Crystal & Space group & Theory & Phonon-limited resistivity at 300 K [μΩ cm] \\
\hline
MoNiP$_2$ & P6$_3$/mmc, No. 194 & PBEsol & 21 \\